saddle-point geometry for H migrating into the stepped Ru(10-15) surface, 9.9 atoms of H per nm² adsorbed (10 per cell), weakest-bound atom between its most favourable site at most 2.15 Å below the surface and its most favourable site 2.15–4.3 Å below, the others remaining on the surface by rev-vdW-DF2 → H local-mode frequency, lower of two normal to the migration path, host frozen 1770 cm^-1, upper transverse-mode frequency of hydrogen in the rigid-lattice approximation 1842 cm^-1